Calculations on substitutional Sb on the Si site in MnAlSi (space group I4mm, no. 107) with r²SCAN with HSE06 band edges (remark: further charges may be stable) yield a N_unpaired (q = +1) of 0.00 and a N_unpaired (q = 0) of 1.
Calculations on the B self-interstitial in Zn₄B₆O₁₃ (space group I4̄3m, no. 217) with r²SCAN with HSE06 band edges (remark: further charges may be stable) yield a N_unpaired (q = +3) of 0.00, a N_unpaired (q = +2) of 1, a N_unpaired (q = +1) of 0.00 and a N_unpaired (q = 0) of 1.